Computed values

SnZnNb4C2 (space group P-6m2, No. 187)
functional: TM
electronic density of states near the Fermi level (within about 0.4 eV): 0.498 states/eV per atom

Ti5Nb3C4 (space group Cm), neutral B interstitial, 24-atom cell
functional: PBEsol
electronic density of states near the Fermi level (within about 0.4 eV): 0.552 states/eV per atom